Calculated properties

When BaMnRhAsP (space group C2221) is calculated with PBEsol, the mean distance from As to its 4 nearest neighbours is 2.383 Å.
We ran PBEsol on Ga4Al2As5P (space group C222) and found that its mean distance from As to its 4 nearest neighbours is 2.449 Å.
When Na2Te2AsPO10 (space group P1) is calculated with r2SCAN, the mean distance from As to its 4 nearest neighbours is 1.700 Å.
When Ga2Al6N6AsP (space group Cm) is calculated with r2SCAN, the mean distance from As to its 4 nearest neighbours is 2.292 Å and the mean distance from P to its 4 nearest neighbours is 2.253 Å.
We ran PBEsol on Cd2Ge2PBi2As (space group C2) and found that its mean distance from As to its 4 nearest neighbours is 2.587 Å and its mean distance from Bi to its 4 nearest neighbours is 2.788 Å.
We ran r2SCAN on Ga3AlSb2As2 (space group Amm2) and found that its mean distance from As to its 4 nearest neighbours is 2.501 Å.
We ran HSE06 on Fe4As3PSe4 (space group P1) and found that its mean distance from As to its 4 nearest neighbours is 2.396 Å.